First-principles data

MnBiSiO5 in C2/c
functional: hybrid DFT (HSE06)
calculated VBM–CBM gap: 3.7 eV

RuNbInS5 in P1
functional: r²SCAN+rVV10
crystal density: 4.64 g/cc
decomposition energy ΔE_d (compound minus competing phases): 117 meV atom⁻¹
cohesive energy E_c: 4.77 eV per atom